Simulation summary

crystal & symmetry & functional & number of electrons in occupied 4s states per As atom & centre of gravity of the occupied As 4s states with respect to the top of the valence band [eV] & number of electrons in occupied 4p states per As atom & centre of gravity of the occupied As 4p states with respect to the top of the valence band [eV] \\
\hline
hexagonal Na₂LiAs & P6₃/mmc & r2SCAN & 1.7 & -9.22 & 4.8 & -1.10 \\